Simulation summary

| Formula | Symmetry | Case | Theory | Remark | Result |
|---|---|---|---|---|---|
| InAlNSb | R3m | - | DFT (PBEsol) | - | softest optical mode frequency at q = 0 (negative if unstable) 64.65 cm-1 |
| germanium(II) selenide | - | two-dimensional structure | PW91 | - | softest optical mode frequency at q = 0 (negative if unstable) 70.83 cm-1 |
| C3 Ge1 Ta4 | P-43m | - | WC | - | softest optical mode frequency at q = 0 (negative if unstable) 94.49 cm-1 |
| β-indium(II) selenide | - | -1.5% biaxial strain in the (0001) plane | PET-OMAD-S+D3(BJ) (machine-learned potential) | - | softest optical mode frequency at q = 0 (negative if unstable) 13.25 cm-1 |
| zirconium(IV) telluride | P-3m1 | +2.25% biaxial strain in the (0001) plane, other dimensions held | optB88-vdW | - | softest optical mode frequency at q = 0 (negative if unstable) 94.58 cm-1 |
| ordered MoTe1.5S0.5 | - | two-dimensional structure, +4.8% biaxial strain in its plane | DFT-LDA | - | softest optical mode frequency at q = 0 (negative if unstable) 80.20 cm-1 |
| CuAu-ordered Ga0.5Al0.5As | P-4m2 | - | GFN1-xTB (tight binding) | - | softest optical mode frequency at q = 0 (negative if unstable) 56.58 cm-1 |
| grattarolaite (Fe3PO7) | R3m | -2.25% biaxial strain in the (0001) plane | DFT (PBEsol) | not the ground state | softest optical mode frequency at q = 0 (negative if unstable) -37.23 cm-1 |
| S5 Si1 W1 | I4mm | - | PET-OMAD-S (machine-learned potential) | - | softest optical mode frequency at q = 0 (negative if unstable) -137.3 cm-1 |
| antiperovskite Sr3SnO | - | -3% uniaxial strain along [110], other dimensions held | PET-MAD-S 1.6 (machine-learned potential) | - | softest optical mode frequency at q = 0 (negative if unstable) 87.99 cm-1 |
| zirconium nickel stannide | P-62m | - | SevenNet-0 (machine-learned potential) | - | softest optical mode frequency at q = 0 (negative if unstable) 62.78 cm-1 |
| ordered Ge0.25Si0.75O2 | Cmmm | -1.6% biaxial strain in the (001) plane | DFT (PBEsol) | - | softest optical mode frequency at q = 0 (negative if unstable) 193.2 cm-1; relative permittivity ε_r (electronic contribution, averaged over directions) 3.649; mean long-wavelength refractive index 1.910 |
| TiFe | Pm-3m | +3.6% biaxial strain in the (001) plane | DFT (PBEsol) | - | softest optical mode frequency at q = 0 (negative if unstable) 218.9 cm-1 |
| Ba2LaNa3O6 | P4/mmm | - | MACE-MPA-0 (machine-learned potential) | - | softest optical mode frequency at q = 0 (negative if unstable) -74.17 cm-1 |
| trigonal trimagnesium dibismuthide | - | - | DFT (r2SCAN) | - | softest optical mode frequency at q = 0 (negative if unstable) 57.40 cm-1 |
| rock-salt ScN | Fm-3m | -2% biaxial strain in the (001) plane | DFT (PBEsol) | - | softest optical mode frequency at q = 0 (negative if unstable) 252.7 cm-1 |
| tetragonal silver gallium disulfide | - | started as I-42d | DFT (PBEsol) | - | softest optical mode frequency at q = 0 (negative if unstable) 33.84 cm-1 |
| caesium iodide | Fm-3m | -3% biaxial strain in the (001) plane | LAK | - | softest optical mode frequency at q = 0 (negative if unstable) 62.89 cm-1 |
| SiWO5 | I4mm | - | MACE-MPA-0 (machine-learned potential) | - | softest optical mode frequency at q = 0 (negative if unstable) -191.9 cm-1 |
| Li2La | Fd-3m | - | WC | - | softest optical mode frequency at q = 0 (negative if unstable) 63.47 cm-1 |
| Ag1 Cu2 Ni1 | P4mm | - | DFT (PBEsol) | - | softest optical mode frequency at q = 0 (negative if unstable) 114.9 cm-1 |
| silver indium ditelluride | P-4m2 | - | DFT (PBE) | - | softest optical mode frequency at q = 0 (negative if unstable) 32.63 cm-1 |
| PdCd3 | Pm-3m | - | DFT (PBEsol) | - | softest optical mode frequency at q = 0 (negative if unstable) 97.32 cm-1 |
| Ge1 Ni2 Zn1 | Fm-3m | - | DFT (PBE) | - | softest optical mode frequency at q = 0 (negative if unstable) 134.8 cm-1 |